First-principles data

formula; symmetry; theory; effective mass of electrons [mₑ]
C14H19N2O2; No. 9; r²SCAN+rVV10; 23.00
CsK3Br4; Cmmm; r²SCAN+rVV10; 0.39
Ba4Sb4Se11; Pnnm; r²SCAN+rVV10; 1.80
Rb3Bi(AsO4)2; No. 164; DFT-r2SCAN; 0.47
Ca2Pd(PO4)2; No. 12; DFT-r2SCAN; 2.40
molybdenum trioxide; No. 173; DFT-r2SCAN; 1.20
RhSbTe; No. 198; DFT-r2SCAN; 1.40
C15H16N2O; No. 9; r²SCAN+rVV10; 3.30